Computed values

* glassy As42Te58: r²SCAN with HSE06's shift (remark: a learned potential made the glass; this method failed a lab check: Tauc gap, between like materials) theoretical band gap energy by the Tauc method 0.603 eV
* glassy Al2O3-SiO2-TiO2 (43.9 mol% Al2O3 and 7.2 mol% TiO2, balance SiO2): r²SCAN (remark: a learned potential made the glass) formation energy per atom -3.038 eV atom⁻¹
* glassy Al2O3/Y2O3-doped HfO2 (10.8 mol% Al2O3 and 9.6 mol% Y2O3): r²SCAN (remark: a learned potential made the glass) ε(0) 19.3
* amorphous Ta60Zn40 oxide: r²SCAN+rVV10 (remark: a learned potential made the glass) density 7.260 g/cc, Young's modulus 95.1 GPa, mean cation coordination number 5.21, average distance between bonded atoms 1.977 Å, formation energy per atom -2.63 eV atom⁻¹
* glassy In0.81Sn0.19O1.595: r²SCAN (remark: a learned potential made the glass) ε(0) 15.7
* glassy Si0.78Zr0.12Al0.1O1.95: r²SCAN with HSE06's shift (remark: a learned potential made the glass) theoretical band gap energy by the Tauc method 5.86 eV, refractive index at 633 nm 1.546
* glassy Ge38Sb15Se26Te21: r²SCAN with HSE06's shift (remark: a learned potential made the glass) refractive index at 1550 nm 4.400
* amorphous In72Si18Ga10 oxide: r²SCAN+rVV10 (remark: a learned potential made the glass) density 5.883 g/cc, Young's modulus 98.1 GPa, mean cation coordination number 5.18, average distance between bonded atoms 2.059 Å, formation energy per atom -2.04 eV atom⁻¹
* amorphous As15Ge6S79: r²SCAN (remark: a learned potential made the glass) ε(0) 6.05
* glassy Sn0.76Hf0.24O2: r²SCAN with HSE06's shift (remark: a learned potential made the glass) theoretical band gap energy by the Tauc method 2.87 eV, refractive index at 633 nm 2.061
* glassy SnO2-In2O3-ZnO-ZrO2 (30.2 mol% ZnO, 19.8 mol% ZrO2 and 16.3 mol% In2O3, balance SnO2): r²SCAN with HSE06's shift (remark: a learned potential made the glass) refractive index at 633 nm 2.081
* glassy P2O5/Al2O3-doped SiO2 (9.9 mol% P2O5 and 7 mol% Al2O3): r²SCAN (remark: a learned potential made the glass) ε(0) 4.13